Interstitial N next to interstitial N in wurtzite AlN in P63mc (charge +1, spin 1/2, about C1 symmetry, nucleus: N with 1 N at 1.39 Å and 3 Al at 1.88 to 1.97 Å, 2.38 Å from the atom with the most spin) was studied in hybrid DFT (HSE06), where its ¹⁴N A-tensor eigenvalue of smallest magnitude equals 0.36 MHz, its principal component of A(¹⁴N) with the second-largest magnitude equals 0.48 MHz, its A(¹⁴N) principal value (largest in magnitude) equals 10.8 MHz and its core-polarization contribution to the ¹⁴N isotropic hyperfine coupling constant equals -2.63 MHz.